compound, space group, case, functional, remark, result
C substitution for Si at the (113) TB of C54 TiSi2, -, "one solute atom per 0.72 nm², Miller indices for the setting with short a, intermediate b and long c", PBEsol, not checked against measurements; the fracture surfaces are metastable, "solute-induced change in the work of separation per solute atom in the Rice-Wang model, lowest-energy site on either fracture surface (negative = embrittling) -0.76 eV"
cyclo[CH(SiH3)CHCHCHCH] adsorbed on Si-terminated TiSi(210) (axes b < c < a), -, -, rev-vdW-DF2, -, "shortest Si-Ti distance (adsorbate Si, surface Ti) 2.65 Å; shortest silicon-silicon bond from adsorbate to surface 2.70 Å; shortest H-Ti distance (adsorbate H, surface Ti) 1.84 Å; shortest C-Ti distance (adsorbate C, surface Ti) 2.59 Å; longest Si-H bond length in the adsorbate 1.64 Å; d(Si–C) in the adsorbate 1.99 Å"
"ZrO2(-111) (monoclinic phase, bare surface)", -, "top Zr atom (originally bonded to 6 O) carrying 2 OCH3 (the surface has 2 H on its O atoms), 1.33 nm² surface cell", r²SCAN+rVV10, -, Bader charge q of the zirconium atom 2.69 e; total Bader charge on the ligands -1.42 e; outward displacement of the Zr atom 0.00 Å; shortest surface bond of the Zr atom 2.01 Å; number of surface bonds retained by the Zr atom 5
"F-transfer step from adsorbed CF2 to the Cu(111) surface, CF2* → CF* + F*", -, -, harmonic transition-state theory on RPBE//rev-vdW-DF2, -, "log10(kf/s⁻¹) at 200 °C 4.9; log10(kf/s⁻¹) at 300 °C 6.4; log10(kf/s⁻¹) at 400 °C 7.4; log10(k_rev/s⁻¹) at 300 °C, per site at unit coverages 5.0"
acid dissociation [AuCl2(H2O)2]⁺ ⇌ [AuCl2(OH)(H2O)] + H⁺ in water, -, -, PBE0-D3(BJ)/SMD//B3LYP-D4 with 12 explicit outer waters, the same calculation in ωB97M-V/SMD missed its lab check; the method's mean absolute error on like measurements is 2.2 log units, pKa (25 °C) -1.5
gaseous Ru(NMe2)2, -, name: bis(dimethylamido)ruthenium, binary-encounter-Bethe (BEB) theory on Hartree-Fock orbitals with an ωB97M-V threshold, not checked against measurements; Hartree-Fock's electronic state may differ from DFT's, "electron-impact ionization rate constant (Maxwellian EEDF, Te = 2 eV) 1e-15 m³/s; electron-impact ionization rate constant (Maxwellian EEDF, Te = 3 eV) 6.1e-15 m³/s; electron-impact ionization rate constant (Maxwellian EEDF, Te = 5 eV) 3.3e-14 m³/s; electron-impact ionization rate constant (Maxwellian EEDF, Te = 10 eV) 1.5e-13 m³/s"
amorphous In-Ga oxide (In:Ga = 1:1), -, "In atom (bonded to 7 O; to 6 O without the defect; 3.21 Å from the defect) at interstitial H (charge +1; as a hydroxyl; nearest metals Ga at 2.4 Å, In at 2.7 Å, Ga at 3.0 Å, Ga at 3.0 Å and In at 3.1 Å)", HSE06 on r²SCAN geometries, "such values missed their lab check, which had only other elements; a learned potential made the glass", C_Q (e²qQ/h) of ¹¹⁵In -191 MHz
"H-transfer step from adsorbed CH3NH2 to the W(110) surface, CH3NH2* → CH3NH* + H*", -, -, rev-vdW-DF2, -, "N-H bond length in the transition state (breaking bond) 1.33 Å; abs(ν_imag) at the TS, rigid slab 1259 cm-1; net adsorbate charge at the transition state from Bader analysis -0.29 e; ZPE difference between transition state and initial state -0.20 eV"
AlN(0001) with a 3:4 ratio of adsorbed F to top-layer Al, -, "surface Al atom (bonded to 3 N, and to Cl of the adsorbate; 1.7 Å below the adsorbate-free surface's top heavy atom) beside reacted AlMe2Cl (split into C2H6Al (on Al and F) and Cl (on Al)), adsorbate coverage of 1.00 per nm²", PBEsol ΔSCF on r²SCAN+rVV10 geometries, "its lab check passed, but had no case like this; the slab has an unscreened polarization field; the slab's own field lowers the top's lines by roughly 0.55 eV against the substrate's; its calibration, in a metal, may not carry over; other products may be lower", "EB(Al 2p3/2) (adsorbate-free surface E_vac = 0, calibrated to one experimental line) 79.75 eV"
CH3CH(CH3)O adsorbed on Al-terminated γ-TiAl(110), -, -, r²SCAN+rVV10//rev-vdW-DF2, the same calculation in rev-vdW-DF2 missed its lab check; the slab's lower magnetic state isn't used, "formation energy E_f with respect to gaseous CH4, H2O and H2 0.83 eV"
ZrNi2Al5, No. 139, DFT-r2SCAN optimised crystal structure, HSE06, -, ballistic conductance per unit area across the (001) plane 0.316 ×10¹⁵ S/m²; ballistic conductance per unit area across the (100) plane 0.511 ×10¹⁵ S/m²; ballistic conductance per unit area across the (110) plane 0.518 ×10¹⁵ S/m²; ballistic conductance per unit area across the (101) plane 0.499 ×10¹⁵ S/m²; ballistic conductance per unit area across the (111) plane 0.512 ×10¹⁵ S/m²
O interstitial in amorphous In-Zn-O (In:Zn = 2:1), -, "site relaxing to a peroxide at q = 0, d(O–In) = 2.20, 2.26 Å on the first O and 2.18, 2.26, 2.31 Å on the second", HSE06, "a learned potential made the glass; not checked against measurements, and a related check on crystals missed; a single hole may be bound too weakly; one site in one model", effective U of the defect -0.39 eV
"In-Ga-Zn oxide (amorphous, 4:2:3 metal atomic ratio)", -, "O atom (bonded to 2 In and 2 Ga; 2.81 Å from the defect) at an O vacancy (charge +2; the missing O was bonded to 2 In and 2 Ga; nearest metals Ga at 2.3 Å, In at 2.3 Å, Ga at 2.6 Å, In at 2.6 Å and In at 3.4 Å)", HSE06 on r²SCAN geometries, such values missed their lab check; a learned potential made the glass, oxygen-17 quadrupolar coupling C_Q 3.02 MHz
gas-phase reaction Cu(nacnac)(vtms) → Cu(nacnac) + SiMe3(vinyl), -, "nacnac: N,N'-dimethyl-2,4-pentanediiminato, vtms: vinyltrimethylsilane", ωB97M-V//PBE0-D3(BJ), this method missed its lab check, "bond dissociation energy at 298 K (as an enthalpy) 134.8 kJ/mol; ΔG (298 K, 1 bar) 77 kJ/mol; ΔG (500 K, 1 bar) 36 kJ/mol; ΔG (700 K, 1 bar) -5 kJ/mol"
SiH3(NMe2) adsorbed on bare bixbyite In2O3(111), -, "coverage 0.56 per nm², intact", r²SCAN+rVV10, "not checked against measurements; partly dissociated, with a bond stretched by over 18%; at best metastable, as a reacted form is lower in r2SCAN+rVV10", "electronic adsorption energy ΔE_ads, exothermic negative -1.58 eV"
"dimer-reconstructed clean (100) surface of silicon, p(2×2) with buckled dimers", -, "etch step CCl4(g) → CCl (on 3 Si) + 3 Cl (each on 1 Si), with the surface's Si-Si parted (CCl4 breaking its C-Cl bond), 1.18 nm² surface cell", HSE06-D3(BJ)//r²SCAN+rVV10, not checked against measurements, energy change from the separated reactants to the product -6.12 eV